Computed values

At the MACE-MPA-0 (machine-learned potential) level, the (101̄0) surface plane of WRh₅ in P6̄2m (16.3 Å thick) shows a surface energy per unit area of 2.58 J m-2. According to MACE-MPA-0 (machine-learned potential), SnSiO4 in Cmmm has an E_f of -2.18 eV per atom. According to LDA, the (0001) surface of Zr3In in P63/mmc (10.3 Å film) has a D(E) averaged from about 0.2 eV below to about 0.2 eV above EF of 1.553 states/eV per atom. At the rev-vdW-DF2 level, a neutral yttrium vacancy in Y₂ScGa₉ in P4/mmm (48-atom supercell, referenced to the pure elements) (remark: doubtful: it includes the strain energy of another functional's geometry) shows a defect formation enthalpy ΔHf of 2.76 eV. According to TASK, C₂N₂H₅Cl in Cmc2₁ (remark: doubtful) has an electron effective mass of 3.96 m₀. According to r2SCAN+D3(BJ), a neutral gallium vacancy (next to 1 As and 3 P) in In₃Ga₄P₄As₃ in R3m (periodic cell with 42 atoms) (remark: doubtful: the moment doesn't fit the electron count, so bands are partly filled on this k-mesh) has a calculated ε(lowest unoccupied) − ε(highest occupied) of 0.000 eV. At the SG4 level, TiVRuSi₂ in Pmc2₁ shows a D(E) averaged from about 0.4 eV below to about 0.4 eV above EF of 0.869 states/eV per atom. According to r2SCAN, the (0001) surface plane of Mg₂CuAl in P6₃/mmc (12.6 Å thick) has a mean nearest-neighbor separation of 2.653 Å, a distance between the top and bottom atomic planes of the slab of 11.16 Å and a shortest interatomic contact of 2.516 Å.